Simulation summary

gas-phase reaction Ti(N(CH3)2)2Cl2 → Ti(CH3NCH2)Cl2 + HN(CH3)2 | r²SCAN-D4//PBE0-D3(BJ) (remark: not checked against measurements) | enthalpy of reaction at 298 K: 225.7 kJ mol⁻¹
gas-phase reaction SeH(NEt2) → SeH(NHEt) + C2H4 | ωB97M(2)//PBE0-D3(BJ) (remark: not checked against measurements) | enthalpy of reaction at 298 K: 85.7 kJ mol⁻¹
gas-phase oxidative addition Ru(chd)(CO)2 + SiH2Cl2 → Ru(SiH2Cl)(chd)Cl(CO)2, chd: 1,3-cyclohexadiene | r²SCAN-D4//ωB97X-D3(BJ) (remark: the same calculation in ωB97M-V missed its lab check on transition metals' reaction enthalpies) | ΔH_rxn at 298 K: -53.0 kJ mol⁻¹
the gas-phase reaction Al(CH3CH(CH2)CH3)2(hfac) → Al(CH3CH(CH2)CH3)(hfac)(CH3) + CH3CHCH2, hfac: hexafluoroacetylacetonate | r²SCAN-D4//PBE0-D3(BJ) (remark: not checked against measurements) | enthalpy of reaction at 298 K: 77.5 kJ mol⁻¹
gas-phase reaction ZnMe(iBu) → ZnHMe + Me2C=CH2 | ωB97M(2)//PBE0-D3(BJ) (remark: not checked against measurements) | enthalpy of reaction at 298 K: 92.2 kJ mol⁻¹
gas-phase reaction (CH3)3CNH2 → CH3C(CH3)CH3 + NH2 | rev-vdW-DF2//PBE0-D3(BJ) (remark: not checked against measurements) | enthalpy of reaction at 298 K: 346.3 kJ mol⁻¹
the gas-phase protolysis SiHCl3 + CH3CH(CH3)OH → SiCl3OCH(CH3)2 + H2 | PW6B95-D3(BJ)//ωB97X-D3(BJ) | ΔH_rxn at 298 K: -107.7 kJ mol⁻¹
the gas-phase reaction RhCl3 → RhCl2 + Cl | PBE0-D3(BJ) (remark: not checked against measurements; a ground state's spin is unsure) | enthalpy of reaction at 298 K: 199.5 kJ mol⁻¹ | reaction entropy change, ΔSr, at 298 K and 1 bar: 121 J/(mol K)
ligand-exchange pathway from SiH2Cl2 + Zn(C2H5)2 to SiHCl2CH2CH3 + ZnH(C2H5) in the gas phase | r²SCAN-D4//ωB97X-D3(BJ) (remark: not checked against measurements) | ΔH_rxn at 298 K: -43.3 kJ mol⁻¹
ligand-exchange pathway from WO2Cl2 + BH3 to WH(O)2Cl + BH2Cl in the gas phase | ωB97M-V//ωB97X-D3(BJ) (remark: not checked against measurements) | ΔH_rxn at 298 K: 23.6 kJ mol⁻¹ | Gibbs free energy change for the reaction at 100 °C and 1 bar: 14.9 kJ mol⁻¹ | Gibbs free energy change for the reaction at 200 °C and 1 bar: 12.6 kJ mol⁻¹ | Gibbs free energy change for the reaction at 300 °C and 1 bar: 10.4 kJ mol⁻¹ | Gibbs free energy change for the reaction at 400 °C and 1 bar: 8.1 kJ mol⁻¹
the gas-phase reaction Ge(dmamp)2 + H2O → Ge(OH)(dmamp) + Hdmamp, dmamp: 1-dimethylamino-2-methyl-2-propoxo | ωB97M-V//PBE0-D3(BJ) (remark: not checked against measurements) | enthalpy of reaction at 298 K: 20.1 kJ mol⁻¹ | Gibbs free energy of reaction at 298 K and 1 bar: 4 kJ mol⁻¹ | Gibbs free energy of reaction at 500 K and 1 bar: -8 kJ mol⁻¹ | Gibbs free energy of reaction at 700 K and 1 bar: -20 kJ mol⁻¹
gas-phase reaction GeH3(NEt2) → GeH2 + HNEt2 | CCSD(T)//PBE0-D3(BJ) (remark: not checked against measurements) | enthalpy of reaction at 298 K: 143.6 kJ mol⁻¹
gas-phase reaction Ti(CH3CH(CH3)O)4 → Ti(CH3CH(CH2)O)(CH3CH(CH3)O)2 + CH3CH(CH3)OH | ωB97M(2)//PBE0-D3(BJ) (remark: not checked against measurements) | enthalpy of reaction at 298 K: 218.4 kJ mol⁻¹
gas-phase reaction GaH2(NCO) → GaH + HNCO | CCSD(T)//PBE0-D3(BJ) (remark: not checked against measurements) | enthalpy of reaction at 298 K: 144.8 kJ mol⁻¹
gas-phase reaction Si(CH3)3(OC(CF3)(CHC(CF3)(O))) → Si(CH3)(OC(CF3)(CHC(CF3)(O))) + C2H6 | RPBE//PBE0-D3(BJ) (remark: not checked against measurements; a ground state's spin is unsure) | enthalpy of reaction at 298 K: 138.4 kJ mol⁻¹
ligand-exchange pathway from MoO2Cl2 + SiH(CH3)3 to MoH(O)2Cl + SiCl(CH3)3 in the gas phase | r²SCAN-D4//ωB97X-D3(BJ) (remark: not checked against measurements) | ΔH_rxn at 298 K: 23.8 kJ mol⁻¹
gas-phase reaction LaI3 + H2O → LaI2(OH) + HI | ωB97M(2)//PBE0-D3(BJ) (remark: not checked against measurements) | enthalpy of reaction at 298 K: 32.2 kJ mol⁻¹
gas-phase reaction Te(OEt)2 + H2O → Te(OH)(OEt) + EtOH | r²SCAN-D4//PBE0-D3(BJ) (remark: not checked against measurements) | enthalpy of reaction at 298 K: 11.1 kJ mol⁻¹
formation of MoH(O)(OH)Cl2 from MoO2Cl2 and H2 via gas-phase addition | CCSD(T)//ωB97X-D3(BJ) (remark: not checked against measurements) | ΔH_rxn at 298 K: 76.3 kJ mol⁻¹
gas-phase reaction ZnEt2 + NH3 → ZnEt(NH2) + C2H6 | PBE0-D3(BJ) (remark: not checked against measurements) | enthalpy of reaction at 298 K: -46.2 kJ mol⁻¹ | ΔS(298 K, 1 bar) for the reaction: 7 J/(mol K)
the gas-phase reaction Al(N(CH3)2)I2 → AlI2 + N(CH3)2 | optB88-vdW//PBE0-D3(BJ) (remark: not checked against measurements) | enthalpy of reaction at 298 K: 345.4 kJ mol⁻¹
the gas-phase reaction In(OMe)3 → InH(OMe)2 + HCHO | ωB97M-V//PBE0-D3(BJ) (remark: not checked against measurements) | enthalpy of reaction at 298 K: 83.0 kJ mol⁻¹ | Gibbs free energy of reaction at 298 K and 1 bar: 36 kJ mol⁻¹ | Gibbs free energy of reaction at 500 K and 1 bar: 1 kJ mol⁻¹ | Gibbs free energy of reaction at 700 K and 1 bar: -34 kJ mol⁻¹
ligand-exchange pathway from Nb(CH3O)5 + Si2H6 to NbH(CH3O)4 + CH3OSiH2SiH3 in the gas phase | PW6B95-D3(BJ)//ωB97X-D3(BJ) (remark: not checked against measurements) | ΔH_rxn at 298 K: 39.4 kJ mol⁻¹
ligand-exchange pathway from SiH2I2 + Al(CH3)3 to SiHI2CH3 + AlH(CH3)2 in the gas phase | PW6B95-D3(BJ)//ωB97X-D3(BJ) (remark: not checked against measurements) | ΔH_rxn at 298 K: -11.7 kJ mol⁻¹